rMS-RPBEl run on TaWS2Se2 [#160] finished: density of states within about 0.2 eV of the Fermi level = 0.424 states/eV per atom
DFT-r2SCAN run on Ga4BNAs4 [Imm2] finished: density of states within about 0.2 eV of the Fermi level = 0.084 states/eV per atom
r2SCAN-L run on Pt2CoNiAl6 [Pm], +4.5% biaxial strain in the (001) plane finished: density of states within about 0.2 eV of the Fermi level = 0.320 states/eV per atom
MS0 run on MoGaOF2 [#123] finished: density of states within about 0.2 eV of the Fermi level = 0.457 states/eV per atom, spin polarisation near the Fermi level = -38.44 %
DFT-PBEsol run on Pd2Ni2In2BiSb [#6] finished: density of states within about 0.2 eV of the Fermi level = 0.501 states/eV per atom
WC run on Au2AgCu2In [P3m1] finished: density of states within about 0.2 eV of the Fermi level = 0.283 states/eV per atom
SCAN run on Rh4Ir2In2BC [#139], at the lattice parameters of Rh4Ni2In2BC finished: density of states within about 0.2 eV of the Fermi level = 0.456 states/eV per atom
v2-sregTM run on Mg3Y4Ga [#123] finished: density of states within about 0.2 eV of the Fermi level = 0.951 states/eV per atom
DFT-r2SCAN run on La4Co2ZnCd2 [#6], +3% (001) biaxial strain, out-of-plane dimension fixed finished: density of states within about 0.2 eV of the Fermi level = 0.764 states/eV per atom, energy relative to the unstrained cell = 14.06 meV/atom, mean in-plane stress, positive in tension = 2.937 GPa
DFT (LDA) run on Cr2N [#136] finished: density of states within about 0.2 eV of the Fermi level = 1.211 states/eV per atom
DFT-HSE06 run on Pd8TeSe [C2], -1% biaxial strain in the (001) plane finished: density of states within about 0.2 eV of the Fermi level = 0.484 states/eV per atom
DFT-PBEsol run on NbPt3 [Pmmn] finished: density of states within about 0.2 eV of the Fermi level = 0.602 states/eV per atom
vdW-DF run on BaSr2PdO5 [#71] finished: density of states within about 0.2 eV of the Fermi level = 0.355 states/eV per atom
DFT (LDA) run on Ba2ZnGa [Imm2] (remark: doubtful) finished: density of states within about 0.2 eV of the Fermi level = 0.655 states/eV per atom
PBEsol+SOC run on HfFePd6 [#123] finished: density of states within about 0.2 eV of the Fermi level = 0.533 states/eV per atom, largest spin moment on one atom = 3.350 μB, largest orbital moment on one atom, in size = 0.080 μB
DFT-PBEsol run on CrB-type ScSi, +3% (100) biaxial strain finished: density of states within about 0.2 eV of the Fermi level = 0.596 states/eV per atom, mean Fermi velocity = 3.929 10⁵ m/s, energy relative to the unstrained cell = 20.79 meV/atom, mean in-plane stress, positive in tension = 5.811 GPa
LAK run on AgZn5 [#65] finished: density of states within about 0.2 eV of the Fermi level = 0.262 states/eV per atom
DFT-r2SCAN run on Cu2InGa4 [C2/m] finished: density of states within about 0.2 eV of the Fermi level = 0.313 states/eV per atom
DFT-PBEsol run on NiAg2CuIn2 [#156], -1.5% (0001) biaxial strain finished: density of states within about 0.2 eV of the Fermi level = 0.307 states/eV per atom, energy relative to the unstrained cell = 5.129 meV/atom, mean in-plane stress, positive in tension = -3.406 GPa
DFT (LDA) run on V2W2Mo3 [C2/m] finished: density of states within about 0.2 eV of the Fermi level = 0.513 states/eV per atom
DFT-HSE06 run on Sr2NiCu [#194] finished: density of states within about 0.2 eV of the Fermi level = 0.650 states/eV per atom
DFT (LDA) run on Fe4CoAl5 [P4/mmm] finished: density of states within about 0.2 eV of the Fermi level = 0.949 states/eV per atom, spin polarisation near the Fermi level = -50.90 %, largest spin moment on one atom = 0.615 μB
optB86b-vdW run on NiS2 [#186], uniaxially strained by -3.6% along [11-20], zero transverse strain finished: density of states within about 0.2 eV of the Fermi level = 0.387 states/eV per atom
DFT-PBEsol run on LaGa2 [#191], -3.6% (11-20) biaxial strain finished: density of states within about 0.2 eV of the Fermi level = 0.635 states/eV per atom, mean Fermi velocity = 4.261 10⁵ m/s, energy relative to the unstrained cell = 31.73 meV/atom, mean in-plane stress, positive in tension = -6.275 GPa
MS-B86bl run on WV2C [#63] finished: density of states within about 0.2 eV of the Fermi level = 0.456 states/eV per atom
LDA (VWN) run on Ti3Mo5 [#229], at the lattice parameters of V3Mo5 finished: density of states within about 0.2 eV of the Fermi level = 1.181 states/eV per atom
r2SCAN+rVV10 run on ZrTi2Pt [#40], at the lattice parameters of Ti2VPt finished: density of states within about 0.2 eV of the Fermi level = 1.025 states/eV per atom
DFT (LDA) run on UCoSb2 [#129] (remark: not the ground state) finished: density of states within about 0.2 eV of the Fermi level = 2.032 states/eV per atom, spin polarisation near the Fermi level = 35.16 %, largest spin moment on one atom = 0.969 μB
HSEsol run on Ru3CoNiSi5 [#99], under an applied pressure of 8 GPa finished: density of states within about 0.2 eV of the Fermi level = 0.204 states/eV per atom
DFT-HSE06 run on LiO2 [#136] finished: density of states within about 0.2 eV of the Fermi level = 0.549 states/eV per atom, energy relative to the Pnnm structure = 228.9 meV/atom
revTPSS run on TiCoCuAl [F-43m] finished: density of states within about 0.2 eV of the Fermi level = 0.886 states/eV per atom, mean Fermi velocity = 2.477 10⁵ m/s
DFT (LDA) run on CuTlTe2 [#122] finished: density of states within about 0.2 eV of the Fermi level = 0.104 states/eV per atom